First-principles data

compound; system; functional; remark; result
Zn at the (10-12)[1-210] symmetric tilt grain boundary in hcp Ru; one solute atom per 0.69 nm²; DFT (r2SCAN); not checked against measurements; segregation energy to the free surface, referenced to a substitutional solute in bulk Ru, most favourable site on either fracture surface (negative favours segregation) -1.72 eV
W at the coincidence boundary between Ru (0001) and TiN (001); solute coverage 1 atom per 1.01 nm², 16:11 coincidence cell, 4.3° rotation, TiN strained 3.1% and -0.2%; DFT (r2SCAN); "not checked against measurements; an idealized interface, with no sites tried inside the TiN"; solute free-surface segregation energy, TiN fracture surface vs bulk Ru substitutional site (negative if favourable) 5.26 eV